First-principles data

gaseous AlMe2(nBu) (name: butyldimethylaluminium) was studied in r2SCAN-D4//ωB97X-D3(BJ), where its adiabatic ionization energy equals 7.86 eV.
Within PBE0-D3(BJ)//ωB97X-D3(BJ), gaseous H2Se (name: hydrogen selenide) (remark: not checked against measurements) is found to have an adiabatic ionization energy of 9.73 eV.